[transition-state theory on optB88-vdW//r2SCAN+rVV10] clean W(110) surface, reaction [C4H9S]* + SiH(NMe2)3 → NMe2* + [C4H9S]SiH(NMe2)2 (SiH(NMe2)3 = tris(dimethylamino)silane) at a full inhibitor layer of butanethiol (bound by BuSH → C4H9S* + ½ H2; 6.1 per nm²), surface cell area 1.48 nm², p = 10 Pa (remark: not checked against measurements; from a constrained structure, not a true saddle; with estimated vibrations): log10 of the rate constant from the adsorbed state in s⁻¹ at 250 °C = -87.0
[transition-state theory on rev-vdW-DF2//r2SCAN+rVV10] clean Ru(0001) surface, reaction Ru(acac)3 → Ru(acac)2* + acac* (Ru(acac)3 = tris(acetylacetonato)ruthenium) at a full inhibitor layer of butanethiol (bound by BuSH → C4H9S* + ½ H2; 5.7 per nm²), surface cell area 1.57 nm², p = 10 Pa (remark: not checked against measurements; a surface atom is drawn up, over an unknown barrier; from a constrained structure, not a true saddle; with estimated vibrations): log10 of the rate constant from the adsorbed state in s⁻¹ at 250 °C = -57.5
[transition-state theory on rev-vdW-DF2//r2SCAN+rVV10] Si0.5Ge0.5(100) with Si–Ge dimers each carrying OH on the Si and H on the Ge, the OH alternating sides along the row, reaction Ru(tmm)(CO)3 → Ru(tmm)(CO)2* + CO (Ru(tmm)(CO)3 = tricarbonyl(trimethylenemethane)ruthenium) at a full inhibitor layer of (dimethylamino)trimethylsilane (bound by SiMe3(NMe2) + H* → SiC3H9* + C2H7N; 3.3 per nm²), surface cell area 1.22 nm², p = 10 Pa (remark: not checked against measurements; from a constrained structure, not a true saddle; one random arrangement of the alloy; with estimated vibrations): log10 of the rate constant from the adsorbed state in s⁻¹ at 250 °C = -48.3
[transition-state theory on ωB97M-V//r2SCAN+rVV10] amorphous HfO2 with 6.7 OH per nm², reaction HfCl4 → HfCl3* + Cl* at a full inhibitor layer of methanethiol (bound by MeSH + OH* → CH3S* + H2O; 3.3 per nm²), 1.19 nm² cell, gas at 10 Pa (remark: not checked against measurements; from a constrained structure, not a true saddle; one patch of a glass that a learned potential made; the constraint may raise the top; with estimated vibrations): log10 of the rate constant from the adsorbed state in s⁻¹ at 250 °C = 4.9
[transition-state theory on optB88-vdW//r2SCAN+rVV10] amorphous MoO3 with 4.1 OH per nm² (a model of molybdenum's native oxide), carrying the product of Ru(chd)(CO)3 → Ru(chd)(CO)2* + CO, reaction Ru(chd)(CO)2* + H2 → Ru(chd)(CO)(H2)* + CO, surface cell area 1.46 nm², p = 10 Pa (remark: not checked against measurements; an approximate top, which may be no true saddle; one patch of a glass that a learned potential made; the precursor's own reaction is doubtful; with estimated vibrations): log10 of the rate constant from the adsorbed state in s⁻¹ at 250 °C = -2.7
[transition-state theory on optB88-vdW//r2SCAN+rVV10] native oxide of Co metal (wurtzite CoO(0001) model, 5.7 bridging OH groups per nm²), reaction O-H* + Ru(tmm)(CO)3 → O-Ru(CO)3(tmm·H)* (Ru(tmm)(CO)3 = tricarbonyl(trimethylenemethane)ruthenium) at a full inhibitor layer of ethanol (bound by EtOH + OH* → C2H5O* + H2O; 5.7 per nm²), less one molecule per cell,, surface cell area 1.40 nm², p = 10 Pa (remark: not checked against measurements; a higher saddle may lie on the way; from a constrained structure, not a true saddle; the constraint may raise the top; this method nearly closes the oxide's gap; with estimated vibrations): log10 of the rate constant from the adsorbed state in s⁻¹ at 250 °C = -12.3
[transition-state theory on optB88-vdW//r2SCAN+rVV10] clean Cu(111) surface, reaction [C4H9S]* + SiH3(NSi2H6) → NSi2H6* + [C4H9S]SiH3 at a full inhibitor layer of butanethiol (bound by BuSH → C4H9S* + ½ H2; 6.1 per nm²), less one molecule per cell,, surface cell area 1.48 nm², p = 10 Pa (remark: not checked against measurements; an unconfirmed saddle; other bonds change too; with estimated vibrations): log10 of the rate constant from the adsorbed state in s⁻¹ at 250 °C = -15.0
[transition-state theory on rev-vdW-DF2//r2SCAN+rVV10] amorphous WO3 with 4.1 OH per nm² (a model of tungsten's native oxide), reaction C6H11* + H2 → C6H12 + H* at a full inhibitor layer of 3-hexyne (bound by hexyne + H* → C6H11*; 2.7 per nm²), 1.46 nm² cell, gas at 10 Pa (remark: r2SCAN+rVV10 missed its lab check on layers' densities and losses; an approximate top, which may be no true saddle; one patch of a glass that a learned potential made; with estimated vibrations): log10 of the rate constant from the adsorbed state in s⁻¹ at 250 °C = -13.4